Calculated properties

orthorhombic Zn3MgS3Se (Amm2), -1% (001) biaxial strain by PBEsol => lowest q = 0 optical phonon frequency ν_opt (minus sign if imaginary) 61.86 cm-1, ⟨ε∞⟩ 5.863, orientationally averaged refractive index in the long-wavelength limit 2.421